Calculated properties

crystal; symmetry; functional; result
C14H16F3NO2; P-1; r2SCAN+rVV10; "electron effective mass for density of states calculations 6.8 m₀; effective density of states at the conduction band edge at room temperature 4.5e+20 cm^-3; ΔE to next CB 0.05 eV; hole effective mass 18 m₀; density-of-states mass m_d* for holes 11 m₀; effective density of states in the valence band at room temperature 9.6e+20 cm^-3"
orthorhombic CaIn2S4; Cmcm; r2SCAN; formation energy per atom -1.22 eV atom⁻¹